DFT results

Mg diffusion along the coincidence interface of Cu(111) with O-terminated α-quartz SiO2(0001), matched at 4:1 surface cells, rotated by 0°, SiO2 strained by 2.8% and 2.8% by PBEsol (remark: the same calculation in r2SCAN missed its lab check; an idealized interface) => Em(Mg_Cu–V_Cu) along [-101] 2.81 eV, Em(Mg_Cu–V_Cu) along [1-21] 2.81 eV, Mg interstitial(cy) migration barrier along [-101] 1.23 eV